Calculated properties

The reaction Si-Si + H2 → Si-H + H-Si of one molecule with one Si-Si bond in a-SiC:H (42 at.% H, Si40C44H60) (single reaction site chosen for low ETS, 2.4 Å bond, first shell of attacked Si: 3 C and 1 Si, of leaving Si: 3 C and 1 Si, θ at the leaving atom = 96°, 101° and 118° relative to the bond) was studied in r²SCAN+rVV10 (remark: the glass is a bond-switching model; other bonds change too; the highest of 2 saddles), where its change in zero-point energy from the isolated gas molecule and empty glass to the transition state equals 0.10 eV.